First-principles data

With vdW-DF2, we obtain for GeSi2C3 [Cm] a calculated bandgap energy of 1.01 eV.
With LAK, we obtain for Al1 Au2 In1 Zn1 [P3m1] a calculated bandgap energy of 0.00 eV.